| Formula | Symmetry | Case | Method | Electron affinity (EA) [eV] |
|---|---|---|---|---|
| tetragonal CaCdF4 (101) | P4/mmm, No. 123 | 9.5 Å thick layer | revPBE+D3(BJ) | 3.65 |